a freestanding Hf0.5Zr0.5O2 membrane with (100) faces and 6 cation layers, derived from the antipolar orthorhombic Pbca polymorph (10.0 x 5.2 x 5.1 Å reference cell for hkl, interleaved Hf and Zr planes, top and bottom surfaces each with 1 HCl adsorbed per 27 Å² cell) was studied in r2SCAN+rVV10 (remark: not checked against measurements), where its average bond length of 2-fold coordinated surface Cl equals 2.74 Å, its mean net Bader charge of surface Cl coordinated to 2 metal atoms equals -0.69 e, its average bond length of 2-fold coordinated surface O equals 1.94 Å, its mean net Bader charge of surface O coordinated to 2 metal atoms equals -1.17 e, its average bond length of 4-fold coordinated surface O equals 2.19 Å and its mean net Bader charge of surface O coordinated to 4 metal atoms equals -1.36 e.